{"formula": "additional S atom in a-Ti₃₅Al₁₅N₅₀", "case": "in one cell, at the most stable site, with nearby atoms Al 2.33, Ti 2.46, Ti 2.50, Ti 2.55, Ti 2.57, Ti 2.69 Å away", "xc": "DFT (r2SCAN)", "remark": "a most stable site has a host atom moved to another place, and a lower one may have been missed; a learned potential made the glass", "frequency of the lowest of three localized S vibrations with the host held fixed [cm-1]": 265, "vibrational wavenumber of S in the frozen host (intermediate of three modes) [cm-1]": 323, "highest of the three S vibrational frequencies with host atoms fixed [cm-1]": 328}